DFT results

We ran B3LYP-D4/C-PCM on the third transition state in the aqueous cleavage of the Si-O bond of Si-OH at a corner of the cage Si4O6, whose other corners bear H (a cluster model of SiO2) by acid hydrolysis with H3O⁺ (3 further explicit waters, etchant at 1 mol/L, associative path; at this point: H transfer) and found that its Si-O distance (bond to the leaving group) is 1.762 Å and its magnitude of the imaginary frequency is 338 cm-1.
When TS2 for cleavage of the Si–O bond of the SiO2 model cluster Si(OSiH3)F2-OSiH3 by H3PO4 in water (2 further explicit waters, etchant at 1 mol/L, associative path; at this point: H transfer) is calculated with B3LYP-D4/C-PCM, the Si-O distance (bond to the leaving group) is 1.819 Å and the magnitude of the imaginary frequency is 525 cm-1.
When the first transition state in the aqueous cleavage of the Si-O bond of SiF-O at a corner of the prism Si6O9, on the edge between its two triangles, whose other corners bear H (a cluster model of SiO2) by H3PO4 (3 further explicit waters, etchant at 1 mol/L, associative path; at this point: Si-O forms) is calculated with B3LYP-D4/C-PCM, the Si-O distance (bond to the leaving group) is 1.633 Å, the magnitude of the imaginary frequency is 107 cm-1, the Si-O distance (forming bond) is 2.291 Å and the angle between the forming bond and the bond to the leaving group is 82 degrees.
When the third saddle point in the aqueous-phase reaction of F⁻ with the Si-O bond of Si(OSiH3)F2-OSiH3 (SiO2 cluster model) (1 further explicit water, etchant at 1 mol/L, associative path; at this point: Si-O breaks and H transfer) is calculated with B3LYP-D4/C-PCM, the Si-O distance (bond to the leaving group) is 1.956 Å and the magnitude of the imaginary frequency is 1163 cm-1.